Simulation summary

r²SCAN+rVV10 gives rhombohedral Bi8Se3 (space group R-3m, no. 166) a formation energy of -0.2 eV per atom.
r2SCAN meta-GGA predicts that rhombohedral Ga3Li2SbO8 (space group R-3m, no. 166) has a formation energy of -2.0 eV per atom.
r2SCAN meta-GGA gives ZrRhGa (space group P-62m) a formation energy of -0.9 eV per atom.
r2SCAN meta-GGA gives Y2Co2In (space group Immm) a formation energy of -0.3 eV per atom.
r²SCAN+U predicts that Tl2Mn3F8 (space group C2/m) has a formation energy of -2.6 eV per atom.
HSE06 hybrid DFT gives Ag5SiO4 (space group Pnnm) a formation energy of -0.9 eV per atom.
r2SCAN meta-GGA predicts that monoclinic Ni7Tc3 (space group C2/m, no. 12) has a formation energy of 0.1 eV per atom.
HSEsol predicts that monoclinic SnMg15Te8S8 (space group C2, no. 5) (no spin) has a formation energy of -1.2 eV per atom.